Computed values

| Crystal | System | Method | Remark | Result |
|---|---|---|---|---|
| Ru(0001)-(2×2) with 0.25 ML of O in hcp sites | Zn atom (in C2H5Zn; bonded to C, and to 3 Ru of the surface) of reacted ZnEt2 (split into C2H5Zn (on Ru) and C2H5 (on Ru)), adsorbed at a surface density of 0.57 × 10¹⁴ per cm² | RPBE ΔSCF on r²SCAN+rVV10 geometries | not checked against measurements; other products may be lower | work-function-corrected Zn 2p3/2 core-level shift relative to Zn bonded to 2 C in gaseous ZnEt2 (adsorbate-free surface Φ added) -2.11 eV |
| fluorinated wurtzite-phase ZnO(10-10) carrying 11.9 F/nm² | surface Zn atom (bonded to 2 F and O, and to Cl of the adsorbate; 1.3 Å below the adsorbate-free surface's top heavy atom) beside reacted HCl (split into Cl (on Zn) and H (on O)), adsorbed at a surface density of 0.75 × 10¹⁴ per cm² | HSE06 ΔSCF on r²SCAN+rVV10 geometries | its lab check passed, but had no case like this; the surface is metastable, as it has a lower form; other products may be lower | ΔEB(Zn 2p3/2) relative to the substrate line 0.97 eV |